Calculated properties

formula; symmetry; system; method; remark; result; measured
rhombohedral Ge3S2Se2Sn; R3m; neutral Ge monovacancy (V_{Ge}) (site 2 of 3), 32-atom cell, from the pure elements; DFT-HSE06; doubtful: it includes the strain energy of another functional's geometry; defect formation enthalpy ΔHf -0.06 eV; -
monoclinic BrHNa2O; P2_1/m; (010) facet, 3.7 Å film; DFT-HSE06; -; theoretical lowest direct bandgap 4.985 eV; -
orthorhombic IrLa4Ru; Cmmm; -; HISS+SOC; -; theoretical band gap 0.00 eV; -
SrI2-type EuI2; -; Br substituting for I (Br_{I}) (3-fold site), 1 in 16; DFT-PBEsol; -; "a 7.687 Å; unit cell dimension b 14.73 Å; lattice constant c 8.043 Å; average bond length at the dopant site (3 nearest neighbors) 3.059 Å; relative variation of the volume per atom -0.867 %"; -
rhombohedral BaMgPdSr; R3m; (11-20) facet, 9.1 Å film; AM05; -; electronic density of states near the Fermi level (within about 0.2 eV) 0.519 states/eV per atom; -
trigonal In6PtSr2; P-3m1; (10-10) facet, 11.2 Å film; DFT-HSE06; doubtful: it includes the strain energy of another functional's geometry; surface energy 0.49 J m⁻²; -
trigonal AsAuHLa; P3m1; -; v2-sregTM; -; conduction-band effective mass 0.67 m_0; -
orthorhombic In3MgSn2; Cmmm; (010) facet, 21.4 Å film; DFT-r2SCAN; -; surface energy 0.30 J m⁻²; -
hexagonal AuLaSn; P6_3mc; (11-20) facet, 4.8 Å film; DFT-HSE06; doubtful: it includes the strain energy of another functional's geometry; surface energy 1.07 J m⁻²; -
hexagonal Co7Rh; P-6m2; -; DFT-HSE06; -; "electronic density of states near the Fermi level (within about 0.4 eV) 0.289 states/eV per atom; near-EF spin polarization -33.93 %; max. atomic spin moment ms 2.081 μB"; -
tetragonal AuPdSn4; P4/mmm; -; DFT-HSE06; -; electronic density of states near the Fermi level (within about 0.4 eV) 0.353 states/eV per atom; -
tetragonal AlCuFe; P4/nmm; (100) facet, 4.4 Å film; DFT-PBEsol; -; "electronic density of states near the Fermi level (within about 0.2 eV) 0.788 states/eV per atom; near-EF spin polarization -35.03 %; max. atomic spin moment ms 2.705 μB"; -
monoclinic As3Ga6NPSb; Pm; -; AM05; -; V/N 21.3 Å^3/atom; -
VW2Ge3Si3; I4mm; -; WC; -; electronic density of states near the Fermi level (within about 0.2 eV) 0.301 states/eV per atom; -
Hf3Zr2Se10; C2/m; -; r2SCAN+D3(BJ); doubtful; conduction-band effective mass 0.53 m_0; -
tetragonal Nb8Pd; I4/mmm; -; DFT-PBEsol; -; theoretical band gap 0.00 eV; -
trigonal Mo3SSe7Ta; P3m1; neutral S interstitial (S_{i}), 36-atom cell; HLE17; -; electronic density of states near the Fermi level (within about 0.4 eV) 0.321 states/eV per atom; -
orthorhombic CuGaZn3; Cmcm; (110) facet, 8.1 Å film; TASK; -; theoretical band gap 0.00 eV; -
tetragonal Ga5Ti2; P4/mbm; (100) facet, 9.0 Å film; v2-sregTM; -; vacuum work function 3.95 eV; -
Mg2AuIn; P4/mmm; Ge substituting for In, 1 in 8; DFT (LDA); -; electronic density of states near the Fermi level (within about 0.4 eV) 0.323 states/eV per atom; -
Ti4AuGa3; P4/mmm; -; PBEsol+DMFT; -; "long-time d-shell moment in the paramagnet (maximum over sites) 0.309 μB; largest instantaneous d-shell magnetic moment 1.674 μB; mass enhancement m*/m 1.302"; -
tetragonal BiCuPd5; P4/mmm; -; DFT-r2SCAN; -; V/N 16.9 Å^3/atom; -
hexagonal Cu3Ga2Y; P6_3/mmc; -; DFT-PBEsol; -; electronic density of states near the Fermi level (within about 0.4 eV) 0.437 states/eV per atom; -
tetragonal BaNaNb2O6; P4/mmm; Sr substituting for Ba (Sr_{Ba}), 25% Sr; DFT-HSE06; -; electronic density of states near the Fermi level (within about 0.4 eV) 0.157 states/eV per atom; -
La2YSn; P4/mmm; neutral Y-on-Sn antisite, 32-atom cell, from the pure elements; DFT-r2SCAN; -; defect formation enthalpy ΔHf 2.90 eV; -
B3 MgSe; -; Ti substituting for Mg (Ti_{Mg}), 1 in 27; DFT-PBEsol; -; ΔE_sub 1.89 eV; -
F6NiSn2; -; freestanding sheet; HSE12; -; "theoretical largest spacing between adjacent energy levels near the Fermi level 5.544 eV; theoretical ε(lowest unoccupied) − ε(highest occupied) 5.544 eV; max. atomic spin moment ms 1.808 μB"; -
cubic Co; Fm-3m; (111) facet, 8.0 Å film; MVS; -; vacuum work function 5.10 eV; Co (fcc, Fm-3m): work function 5 eV
orthorhombic CsF3Sn; Pnma; (010) facet, 4.5 Å film; DFT-HSE06; -; theoretical lowest direct bandgap 5.270 eV; -
orthorhombic STeW; Imm2; freestanding sheet, 1 layer; r2SCAN+D3(BJ); -; cleavage energy 0.47 J m⁻²; -
Cd5ZnSTe5; Pmm2; neutral Cd vacancy (site 2 of 5), 24-atom cell; HISS; -; "theoretical largest spacing between adjacent energy levels near the Fermi level 1.472 eV; theoretical ε(lowest unoccupied) − ε(highest occupied) 0.000 eV"; -
edgarite (FeNb3S6); P6_322; neutral Nb monovacancy (V_{Nb}) (site 1 of 2), 40-atom cell; DFT-r2SCAN; doubtful: the run may have ended in a false, metastable or unconverged electronic or spin state; "electronic density of states near the Fermi level (within about 0.4 eV) 0.362 states/eV per atom; near-EF spin polarization -27.26 %; net spin magnetization integrated over the cell 16.71 μB; max. atomic spin moment ms 3.464 μB"; -